First-principles data

| Formula | Symmetry | Method | Compression modulus [GPa] |
|---|---|---|---|
| tetragonal Ta$_{2}$In$_{3}$ | P4/m | MACE-MPA-0 (machine-learned potential) | 125 |
| orthorhombic PbMgSe$_{2}$ | Pmmn | rev-vdW-DF2 | 24 |